DFT results

We ran LDA on neutral Se on the Bi site (Se_Bi) in NaBiSe2 (R3m) (32-atom cell, from the pure elements) (remark: doubtful: it includes the strain energy of another functional's geometry) and found that its formation energy is 1.7 eV. When a neutral Pd-on-Ag antisite in Pd2AgSn2 (P3m1) (30-atom cell, from the pure elements) is calculated with PBEsol, the formation energy is -0.4 eV. We ran PBE on a neutral native As interstitial (As_i) in Ga3AlN2As2 (P3m1) (32-atom cell, from the pure elements) and found that its formation energy is 2.3 eV. When a neutral Se-site vacancy (V_Se) in ordered BeTe0.25Se0.75 (P-43m) (32-atom cell, from the pure elements) is calculated with PBEsol, the formation energy is 4.8 eV. When a neutral Se-site vacancy (V_Se) (next to 3 Ta) in TaSnSe4 (P-3m1) (24-atom cell, from the pure elements) is calculated with PET-OMAD-S (machine-learned potential) (remark: doubtful: it includes the strain energy of another functional's geometry), the formation energy is 2.5 eV. When neutral Ti on the Mo site (Ti_Mo) in TiMoN2 (P-6m2) (36-atom cell, from the pure elements) is calculated with r2SCAN+rVV10 (remark: doubtful: it includes the strain energy of another functional's geometry), the formation energy is -2.5 eV. When neutral Se on the Sn site (Se_Sn) in PbSnSe2 (R-3m) (28-atom cell, from the pure elements) is calculated with PBEsol, the formation energy is 2.1 eV. When a neutral N-site vacancy (V_N) (site 2 of 2) in beta-Ge3N4 (P6_3/m) (28-atom cell, Ge-rich) is calculated with PBEsol, the formation energy is 2.3 eV. When neutral Zr on the vanadium site (Zr_V) in C15 ZrV2 (Fd-3m) (24-atom cell, Zr-rich) is calculated with PBEsol, the formation energy is 0.7 eV. We ran PET-OMat-S (machine-learned potential) on neutral Te on the Ti site (Te_Ti) (12-fold site) in Ti5Te4 (I4/m) (27-atom cell, Te-rich) and found that its formation energy is 0.2 eV. We ran PBEsol on a neutral Ti-site vacancy (V_Ti) in HfZrTi2Si8 (C222) (36-atom cell, from the pure elements) and found that its formation energy is 4.4 eV. When a neutral native N interstitial (N_i) in rock salt HfN (32-atom cell, Hf-rich) is calculated with PBE (remark: doubtful: it includes the strain energy of another functional's geometry), the formation energy is 7.1 eV. We ran PET-OMAD-S (machine-learned potential) on a neutral Ta interstitial in TiTaC (Imma) (24-atom cell, from the pure elements) and found that its formation energy is 7.7 eV. When a neutral Sc-site vacancy (V_Sc) in ScInO3 (R-3) (40-atom cell, from the pure elements) is calculated with revTPSS (remark: doubtful: it includes the strain energy of another functional's geometry), the formation energy is 13.6 eV. We ran r2SCAN on a neutral K-site vacancy (V_K) in KNbO3 (P4mm) (30-atom cell, from the pure elements) and found that its formation energy is 5.0 eV. When neutral Te on the Ge site (Te_Ge) in Sn2GeSTe2 (P3m1) (24-atom cell, from the pure elements) is calculated with PBE, the formation energy is 1.3 eV. We ran PW91 on a neutral Hf vacancy (4-fold site) in Hf2SnSiO8 (I-4m2) (24-atom cell, from the pure elements) (remark: doubtful: it includes the strain energy of another functional's geometry) and found that its formation energy is 17.0 eV. When a neutral Ga-site vacancy (V_Ga) in GaAlO3 (R32) (40-atom cell, from the pure elements) is calculated with BLYP (remark: doubtful: it includes the strain energy of another functional's geometry), the formation energy is 8.0 eV. We ran r2SCAN on a neutral C interstitial in HfTiGe2Si2 (F222) (36-atom cell, from the pure elements) and found that its formation energy is 1.4 eV. When a neutral O vacancy (site 4 of 6) in MgZn5O6 (P3m1) (36-atom cell, from the pure elements) is calculated with PBE+D3(BJ) (remark: doubtful: it includes the strain energy of another functional's geometry), the formation energy is 4.6 eV. We ran PBEsol+D3(BJ) on a neutral Al-site vacancy (V_Al) in Ga2AlPAs2 (P3m1) (24-atom cell, from the pure elements) (remark: doubtful: it includes the strain energy of another functional's geometry) and found that its formation energy is 3.7 eV. When a neutral native Li interstitial (Li_i) in chalcopyrite LiInTe2 (I-42d) (32-atom cell, from the pure elements) is calculated with r2SCAN+D3(BJ) (remark: doubtful: it includes the strain energy of another functional's geometry), the formation energy is -0.2 eV. When a neutral N-site vacancy (V_N) in willemite-II Si3N4 (28-atom cell, Si-rich) is calculated with PET-OMat-S+D3(BJ) (machine-learned potential), the formation energy is 2.7 eV. When a neutral Ga-site vacancy (V_Ga) in ordered Ga0.5Al0.5Sb (R3m) (28-atom cell, from the pure elements) is calculated with PBEsol (remark: doubtful), the formation energy is 2.3 eV. We ran MS2 on a neutral Ca-site vacancy (V_Ca) in calcite (CaCO3) (40-atom cell, from the pure elements) (remark: doubtful: it includes the strain energy of another functional's geometry) and found that its formation energy is 10.4 eV. When a neutral Si vacancy in GeSiO4 (P21) (24-atom cell, from the pure elements) is calculated with PBEsol, the formation energy is 15.1 eV. We ran r2SCAN+rVV10 on the neutral H interstitial (H_i) in 1T-PtTe2 (27-atom cell, Te-rich) (remark: doubtful: it includes the strain energy of another functional's geometry) and found that its formation energy is 1.0 eV. We ran PBE+D3(BJ) on the neutral F interstitial (F_i) in Hg2Sb2Te5 (P-3m1) (36-atom cell, from the pure elements) and found that its formation energy is -1.6 eV. We ran rSCAN on a neutral N-site vacancy (V_N) (site 8 of 8) in HfSi2N4 (Pm) (28-atom cell, from the pure elements) (remark: doubtful: it includes the strain energy of another functional's geometry) and found that its formation energy is 5.3 eV. We ran PBE on a neutral Nb-on-Al antisite (site 1 of 5) in NbWAl10 (P312) (36-atom cell, from the pure elements) and found that its formation energy is -0.8 eV. We ran PBEsol on a neutral N-site vacancy (V_N) (site 1 of 4) in GeSi2N4 (P2_1/m) (28-atom cell, from the pure elements) and found that its formation energy is 4.5 eV. When a neutral Te-site vacancy (V_Te) (site 5 of 9) in a sheet of Bi5SbTe9 (30-atom cell, from the pure elements) is calculated with rev-vdW-DF2 (remark: doubtful: it includes the strain energy of another functional's geometry), the formation energy is 1.4 eV.